Simulation summary

When Fe5Al2 [R-3m] is calculated with DFT (r2SCAN), the DOS near EF (about ±0.2 eV) is 0.644 states/eV per atom, the degree of spin polarisation around EF is -46.65 % and the highest spin magnetic moment among all atomic sites is 2.690 μ_B.